Computed values

crystal  method  remark  surface-diffusion hop rate per path, lowest-barrier direction, 25 °C [s⁻¹]  surface-diffusion hop rate per path, lowest-barrier direction, 100 °C [s⁻¹]  surface-diffusion hop rate per path, lowest-barrier direction, 250 °C [s⁻¹]  surface-diffusion hop rate per path, lowest-barrier direction, 400 °C [s⁻¹]
a single Cu adatom on two layers of pseudomorphic Co on Cu(100)  transition-state theory on RPBE with PBEsol's prefactor  not checked against measurements; the added element's arrangement is assumed  430000  1e+07  3.8e+08  2.8e+09
a single Mo adatom on Ru(0001) with Sn in a quarter of its top layer  transition-state theory on RPBE with PBEsol's prefactor  not checked against measurements; the added element's arrangement is assumed  1.3e-14  2.5e-09  0.0028  6.4
lone Hf ad-atom on Mo(110)  transition-state theory on PBEsol with r2SCAN+rVV10's prefactor  the same calculation in r2SCAN+rVV10 missed its lab check on barriers  1.2e+06  1.9e+07  4.5e+08  2.6e+09
isolated Mo adatom on W(110) with 25% Cr in the top layer  transition-state theory on RPBE with PBEsol's prefactor  not checked against measurements; the slab's magnetism may be an artefact; the added element's arrangement is assumed  9.6e-09  0.00012  5.4  2100